| Compound | Space group | System | Theory | Result | observed |
|---|---|---|---|---|---|
| trigonal lanthanum lutetium oxide | P3m1 | +2.4% biaxial strain in the (0001) plane | HSE06@PBE | computed band gap 5.90 eV | unstrained LaLuO3 (perovskite, Pnma): optical gap 5.6 eV |
| cubic GaTa₃ | Pm-3n | - | PET-OMat-S (machine-learned potential) | cell volume per atom 17.6 Å³ per atom | - |
| Zn5S4Te | R-3m | - | LDA | cell volume per atom 16.8 Å³ per atom | - |
| orthorhombic silver bismuth tetraiodide | Imma | - | vdW-DF | cell volume per atom 43.9 Å³ per atom | - |